Simulation summary

* MgZnF4 (Cmmm), -0.8% uniaxial strain along [010]: LDA (remark: without LO-TO splitting) highest phonon wavenumber at q = 0 (without LO–TO splitting) 539 cm-1
* ScGaN2O8 (P-4): MACE-MPA-0 (machine-learned potential) (remark: without LO-TO splitting) highest phonon wavenumber at q = 0 (without LO–TO splitting) 908 cm-1
* Ta2NbTiSi4 (Pmm2): PET-OMAD-S (machine-learned potential) (remark: without LO-TO splitting) highest phonon wavenumber at q = 0 (without LO–TO splitting) 418 cm-1
* In2GaSb3 (Imm2): GGA-PBEsol (remark: without LO-TO splitting) highest phonon wavenumber at q = 0 (without LO–TO splitting) 205 cm-1